Relaxed structures from a DFT study of O on S's site near the interface of amorphous HfO2 on monolayer MoS2

They can include metastable forms and reference structures, such as a clean host or a free molecule. Learned potentials proposed many of the starting structures, and made any amorphous part.

A periodic cell (H16Hf92Mo32O193S63), relaxed in HSE06+D3(BJ):
396
Lattice="12.6898 10.9897 0 -12.6898 10.9897 0 0 0 19.6023" pbc="T T T"
S -8.258 12.366 1.393
S 1.285 1.357 1.533
S -0.299 4.109 1.542
S 2.868 4.112 1.548
S -5.079 6.878 1.532
S -1.886 6.857 1.525
S 1.291 6.859 1.542
S 7.603 6.865 1.533
S -9.826 9.643 1.519
S -6.659 9.641 1.54
S -0.289 9.625 1.53
S -5.089 12.351 1.516
S 7.612 12.364 1.55
S -6.684 15.104 1.519
S -3.473 15.098 1.542
S -1.891 17.846 1.525
S 1.283 17.861 1.541
S -0.296 20.616 1.52
S -3.47 4.112 1.554
S 4.427 6.882 1.568
S -3.479 9.638 1.553
S 2.872 9.628 1.557
S 6.022 9.625 1.575
S 9.204 9.636 1.562
S -1.892 12.369 1.576
S 1.275 12.36 1.571
S 4.434 12.366 1.57
S 10.809 12.368 1.573
S -0.3 15.101 1.558
S 2.852 15.103 1.581
S 6.022 15.108 1.551
S 4.427 17.872 1.56
Mo -9.767 11.488 3.032
Mo -6.732 11.493 3.026
Mo -8.245 14.116 3.028
Mo -5.091 14.188 3.049
Mo -0.287 0.444 3.086
Mo -1.881 3.214 3.1
Mo 1.29 3.187 3.083
Mo -0.297 5.945 3.072
Mo 2.87 5.934 3.091
Mo 6.019 5.938 3.071
Mo -6.66 5.965 3.076
Mo -3.488 5.961 3.064
Mo -8.245 8.727 3.071
Mo -5.085 8.714 3.066
Mo -1.879 8.693 3.053
Mo 1.285 8.69 3.076
Mo 4.445 8.701 3.106
Mo 7.607 8.689 3.079
Mo -0.311 11.435 3.1
Mo 2.854 11.448 3.113
Mo -3.512 11.456 3.08
Mo 6.029 11.452 3.103
Mo 9.202 11.457 3.091
Mo -1.898 14.204 3.102
Mo 1.271 14.19 3.118
Mo 4.447 14.198 3.105
Mo 7.619 14.202 3.079
Mo -3.495 16.939 3.061
Mo -0.304 16.946 3.077
Mo 2.86 16.951 3.095
Mo -1.878 19.683 3.053
Mo 1.288 19.704 3.061
O -8.244 12.363 4.09
S 1.328 1.352 4.603
S -3.485 4.14 4.617
S -0.285 4.128 4.62
S 2.907 4.063 4.612
S -5.074 6.889 4.603
S -1.901 6.865 4.588
S 1.287 6.853 4.62
S 4.454 6.851 4.628
S 7.61 6.852 4.606
S -3.484 9.594 4.57
S -0.3 9.584 4.598
S 2.853 9.603 4.638
S 6.04 9.611 4.642
S 9.216 9.586 4.576
S -9.808 9.67 4.599
S -6.68 9.676 4.603
S 1.255 12.348 4.643
S -5.147 12.37 4.595
S -1.931 12.358 4.628
S 4.446 12.367 4.646
S 7.615 12.377 4.629
S 10.798 12.358 4.626
S -6.689 15.061 4.587
S -3.515 15.114 4.607
S -0.314 15.135 4.634
S 2.87 15.123 4.646
S 6.042 15.13 4.619
S -1.911 17.856 4.588
S 1.283 17.88 4.618
S 4.454 17.885 4.616
S -0.289 20.584 4.592
H -3.664 10.126 6.673
H 9.035 10.126 6.676
H -1.425 7.444 6.954
H -1.428 18.432 6.954
H -3.674 3.412 7.137
H -3.68 14.4 7.133
O -10.214 13.029 7.215
O 2.476 13.033 7.216
O -0.634 2.581 7.33
O -0.554 7.53 7.35
O -0.804 10.674 7.256
O 11.886 10.673 7.255
O -3.546 10.797 7.349
O -0.636 13.569 7.329
O -0.556 18.518 7.349
O 9.145 10.8 7.351
H 6.292 16.429 7.449
Hf -1.973 12.193 7.541
Hf 10.721 12.195 7.543
H -6.396 16.43 7.454
O 1.589 4.778 7.61
O -5.969 6.302 7.555
O 6.72 6.306 7.558
O 3.624 6.636 7.645
O 1.586 15.766 7.613
O 3.624 17.619 7.644
O -8.395 9.809 7.818
O 4.294 9.816 7.82
O -7.369 14.892 7.804
O 5.319 14.885 7.801
O -10.798 9.791 7.947
O -3.745 13.811 7.898
O 8.949 13.813 7.901
O 1.891 9.797 7.953
O -7.529 12.091 8.249
Hf 1.036 2.868 8.326
Hf 3.587 4.747 8.288
O -1.689 5.022 8.331
Hf -9.608 11.517 8.304
Hf 3.082 11.522 8.314
O 5.16 12.094 8.255
Hf 1.03 13.858 8.329
Hf 3.586 15.73 8.287
O -1.69 16.011 8.331
Hf -0.044 9.303 8.396
Hf -0.044 20.291 8.394
O -5.137 8.995 8.482
O 7.553 8.998 8.482
Hf 0.092 5.835 8.56
Hf -9.453 8.241 8.623
Hf 3.236 8.246 8.626
Hf 0.089 16.825 8.561
Hf -6.113 13.592 8.656
Hf 6.579 13.593 8.661
Hf -6.724 10.232 8.839
Hf 5.966 10.234 8.843
O 1.276 7.537 9.051
O 1.275 18.526 9.051
O -5.202 11.673 9.246
O 7.488 11.674 9.248
O 1.046 1.13 9.292
Hf -5.494 7.066 9.258
Hf 7.197 7.07 9.259
O 1.046 12.12 9.295
O -3.594 6.437 9.432
O -1.991 8.851 9.4
Hf -3.594 10.068 9.401
Hf 9.097 10.069 9.402
O -2.232 11.712 9.437
O 10.46 11.712 9.439
O -3.595 17.427 9.434
O -1.992 19.84 9.399
O 2.953 3.224 9.582
Hf -3.079 4.414 9.599
O -7.401 8.094 9.565
O 5.289 8.101 9.566
O 2.951 14.208 9.584
O -5.204 15.371 9.563
Hf -3.08 15.404 9.601
O 7.485 15.373 9.564
O 0.545 4.268 9.873
O 0.542 15.256 9.874
O 3.71 5.546 10.176
O 3.712 16.531 10.176
O 0.432 9.724 10.348
O -9.53 11.17 10.311
O 3.161 11.173 10.318
O 0.431 20.714 10.345
O -0.487 6.556 10.445
O -0.487 17.546 10.447
O -6.741 13.533 10.523
O 5.949 13.535 10.526
O -1.589 3.201 10.581
O -1.589 14.19 10.583
O 3.05 8.297 10.744
O 3.05 19.284 10.742
O -4.24 8.546 10.849
O 8.45 8.548 10.85
O -6.907 10.577 10.771
O 5.784 10.579 10.775
Hf -2.472 7.358 10.93
Hf -2.472 18.348 10.931
O -4.14 13.633 11.03
O 8.55 13.635 11.031
O -6.205 6.223 11.073
O 6.484 6.224 11.071
Hf 0.872 7.962 11.169
Hf -11.521 11.522 11.181
Hf 1.168 11.521 11.185
Hf 0.871 18.954 11.168
Hf 4.613 6.991 11.285
O -3.816 10.934 11.309
O 8.874 10.936 11.311
Hf -2.385 12.562 11.319
Hf 10.305 12.563 11.32
Hf 4.613 17.977 11.285
O -2.424 5.352 11.368
Hf -5.589 12.057 11.423
Hf 7.102 12.058 11.427
O -2.424 16.342 11.368
Hf 2.965 3.991 11.46
Hf 2.968 14.977 11.462
Hf -0.485 4.679 11.624
Hf -5.837 15.151 11.556
Hf 6.854 15.152 11.559
Hf -0.485 15.668 11.627
Hf -8.653 10.206 11.852
Hf 4.038 10.208 11.858
O 1.518 5.403 11.963
O 1.52 16.386 11.964
O 1.805 2.301 12.093
O -1.046 8.27 12.118
O 1.806 13.29 12.097
O -1.046 19.261 12.118
O -0.639 0.775 12.19
O -0.641 11.764 12.191
O -7.788 15.227 12.295
O 4.904 15.227 12.298
O -7.475 8.608 12.482
O 5.215 8.609 12.486
O -10.619 10.242 12.473
O 2.072 10.245 12.479
Hf -4.41 9.309 12.759
Hf 8.279 9.309 12.761
O -4.487 4.689 13.039
O -3.398 7.409 12.988
O 1.527 7.883 13.019
O -8.134 11.628 13.038
O 4.558 11.63 13.043
O -5.816 13.424 13.042
O 6.875 13.424 13.046
O -4.489 15.679 13.036
O -3.399 18.398 12.988
O 1.527 18.87 13.017
O 3.775 6.54 13.129
O 3.776 17.531 13.13
O -5.55 10.88 13.17
O 7.141 10.881 13.174
O -2.866 12.691 13.3
O 9.824 12.692 13.3
O -0.363 3.592 13.36
O -0.364 14.58 13.361
O -2.719 9.842 13.519
O 9.971 9.841 13.52
O -0.478 17.151 13.648
O 2.802 4.027 13.683
O -0.478 6.164 13.652
O 2.805 15.015 13.685
Hf 1.8 6.076 13.976
Hf -1.616 7.957 14.048
Hf 1.802 17.063 13.976
Hf -1.616 18.945 14.048
Hf 1.337 2.603 14.133
Hf -1.488 11.357 14.129
Hf 11.202 11.355 14.128
Hf 1.338 13.593 14.136
O -6.646 5.969 14.196
O 6.043 5.968 14.194
Hf -7.653 7.752 14.324
Hf 5.035 7.75 14.326
Hf -4.131 14.021 14.278
Hf 8.559 14.021 14.282
Hf 4.659 4.484 14.44
Hf -4.612 6.301 14.399
O -5.489 8.328 14.384
O 7.199 8.328 14.385
Hf 1.619 9.454 14.374
Hf -6.771 11.897 14.435
Hf 5.92 11.897 14.441
Hf 4.66 15.472 14.444
Hf -4.612 17.291 14.398
Hf 1.619 20.442 14.37
O -0.415 9.6 14.524
O -0.415 20.588 14.525
O -10.973 11.529 14.657
O 1.718 11.529 14.662
O -9.117 9.105 14.827
O 3.573 9.105 14.83
O -2.663 6.196 15.132
O -7.878 13.506 15.133
O 4.813 13.506 15.14
O -2.664 17.184 15.131
Hf -1.097 4.795 15.168
Hf -1.098 15.783 15.166
O -0.224 1.765 15.337
O 0.959 4.564 15.313
O -0.224 12.755 15.338
O 0.959 15.553 15.313
O -2.477 3.288 15.449
O 1.365 7.541 15.363
O -2.479 14.278 15.448
O 1.367 18.53 15.361
O -4.847 4.551 15.514
O 3.458 5.847 15.463
O -5.142 12.792 15.53
O 7.548 12.793 15.536
O -4.847 15.54 15.512
O 3.457 16.833 15.466
O -6.964 10.317 15.65
O 5.725 10.319 15.659
O -2.478 11.535 15.804
O 10.212 11.534 15.803
O -2.703 8.72 15.874
O 9.985 8.719 15.874
O 2.281 2.592 16.096
O 2.282 13.583 16.101
O -0.674 6.528 16.438
O -7.432 7.823 16.354
O 5.258 7.822 16.354
O -0.674 17.521 16.432
O -4.82 6.962 16.479
O 7.87 6.961 16.479
Hf -5.611 8.921 16.569
Hf 7.079 8.921 16.572
O -11.024 9.678 16.629
O 1.665 9.678 16.632
O -7.382 15.516 16.592
O 5.309 15.517 16.595
Hf -11.388 11.712 16.701
Hf 1.302 11.713 16.706
Hf -8.784 9.514 16.834
Hf 3.907 9.515 16.838
Hf -1.439 2.091 17.025
Hf -1.438 13.082 17.025
O -0.828 4.077 17.148
Hf -2.48 7.128 17.111
Hf -8.438 13.445 17.088
Hf 4.252 13.446 17.096
O -0.829 15.069 17.147
Hf -2.48 18.117 17.111
Hf 0.854 7.726 17.238
O -4.588 10.531 17.157
O 8.102 10.53 17.16
Hf 0.853 18.716 17.235
Hf 1.247 3.983 17.28
Hf -5.465 5.087 17.327
Hf -2.399 10.195 17.341
Hf 10.29 10.194 17.34
O -9.333 11.525 17.288
O 3.358 11.525 17.293
Hf 1.246 14.974 17.282
Hf -5.467 16.077 17.325
Hf 3.822 5.989 17.437
O -0.594 11.124 17.404
O 12.096 11.124 17.403
Hf 3.822 16.978 17.44
Hf -4.918 12.553 17.495
Hf 7.769 12.552 17.502
O 1.661 5.919 17.842
O 3.08 7.917 17.792
O 1.659 16.911 17.842
O 3.08 18.907 17.791
O -1.031 8.468 17.925
O -6.866 12.559 17.903
O 5.823 12.564 17.916
O -1.031 19.456 17.924
O 0.574 2.214 17.999
O 3.272 3.996 18.033
O 0.572 13.205 18.001
O 3.271 14.988 18.038
O -7.029 9.477 18.125
O 5.663 9.465 18.132
O -4.86 14.436 18.134
O 7.837 14.436 18.134
O -3.496 5.669 18.22
O -2.924 12.278 18.178
O 9.766 12.275 18.179
O -3.497 16.657 18.217
O -3.657 8.533 18.265
O 9.036 8.532 18.267
O -7.004 6.097 18.515
O 5.684 6.1 18.514
H 5.845 10.341 18.492
H -6.848 10.362 18.466
H -3.124 4.881 18.62
H -3.125 15.871 18.623
H 5.848 6.886 19.04
H -6.839 6.874 19.054
H -3.756 8.418 19.21
H 8.941 8.418 19.213
